Simulation summary

[HSE] KScIn2I5Cl (space group P1): calculated band gap = 2.95 eV
[HSE] VNb (space group P4/nmm, tetragonal): calculated band gap = 0.00 eV
[HSE] CsH (space group R3m, rhombohedral): calculated band gap = 3.36 eV [measured: CsH (Fm-3m): band gap 4.4 eV (at zero pressure)]
[N12] ThTlInF6 (space group P-6), +1.5% biaxial strain in the (0001) plane: calculated band gap = 2.89 eV
[HSE] AlB₃N₄ (space group P4̄m2, tetragonal), under uniaxial strain of +3% in the [110] direction: calculated band gap = 4.61 eV
[WC] Ba3S2Te (space group P-3m1): calculated band gap = 1.39 eV
[r2SCAN+rVV10] ZrTi3Zn2N2 (space group Pm): calculated band gap = 0.00 eV
[r²SCAN] Pb₃STe₂ (space group C2/m, monoclinic): calculated band gap = 0.91 eV
[LDA (VWN)] SrSnS2 (space group R-3m): calculated band gap = 1.19 eV
[HSE] LaAuIn₂Si (space group Imm2, orthorhombic): calculated band gap = 0.00 eV
[HSE] HfZrN₂ (space group Pmma, orthorhombic): calculated band gap = 0.00 eV
[GGA-PBEsol] In₃NAsSb (space group P3m1, trigonal), under uniaxial strain of +1% in the [11̄00] direction: calculated band gap = 0.00 eV
[HSE] Mg₂Y₂ZnAu₃ (space group I4mm, tetragonal): calculated band gap = 0.00 eV
[PBEsol+D3(BJ)] BaAuIn₃ (space group I4mm, tetragonal), biaxially strained by -1% in the (110) plane: calculated band gap = 0.00 eV
[QSGW] Sc2AlN3 (space group I4/mmm), +0.75% uniaxial strain along [001]: calculated band gap = 1.82 eV
[GGA-PBEsol] MgSc2Au (space group P4/mmm): calculated band gap = 0.00 eV
[HSE03] CdGaSbS (space group R3m, rhombohedral), biaxially strained by -1.6% in the (112̄0) plane: calculated band gap = 0.71 eV
[HISS+SOC] SnGe₇Si₄ (space group P1, triclinic), biaxially strained by -0.8% in the (001) plane: calculated band gap = 1.01 eV
[r2SCANh] Pb₄SSe₂Te (space group R3m, rhombohedral): calculated band gap = 1.34 eV
[B3LYP] LiAgTa₂O₆ (space group R3, rhombohedral): calculated band gap = 4.23 eV
[DSH] Na₂ZnSiS₄ (space group I4̄, tetragonal): calculated band gap = 5.35 eV
[rVV10] TiVI₆ (space group P3̄1m, trigonal) (remark: not the ground state): calculated band gap = 0.00 eV
[DFT-LDA] Ti₂GeO (space group R3m, rhombohedral): calculated band gap = 0.00 eV
[r²SCAN] LaYTa₂O₈ (space group P2, monoclinic): calculated band gap = 4.50 eV